HF-induced splitting of Zr(OH)3-OZr(OH)3 (ZrO2 model cluster) at its Zr–O bond under aqueous conditions, 2 further explicit waters, etchant at 1 mol/L, a path on which the metal first binds the new group by ωB97M-V/SMD//B3LYP-D4 (remark: this method missed its lab check; includes the metal's uptake of water; the metal may hold too few waters; forms with a further bridge, which can be much lower, were left out) → relative Gibbs energy of the pre-reactive complex (25 °C, separated reactants as zero) -43.2 kJ/mol, relative Gibbs energy of TS1 (Zr-F formation, 25 °C, separated reactants taken as zero) -29.1 kJ/mol, ΔG for forming the first intermediate, with the bond unbroken and a new non-water ligand on the metal, from the separate reactants at 25 °C -101.3 kJ/mol, ΔG‡(TS2, H transfer) measured from the separated reactants at 25 °C -45.3 kJ/mol, relative Gibbs energy ΔG of INT2 (bond uncleaved, incoming non-water group bound to the metal, 25 °C, separated reactants as zero) -105.7 kJ/mol, ΔG(TS3, Zr–O cleavage) vs. separated reactants at 25 °C -54.0 kJ/mol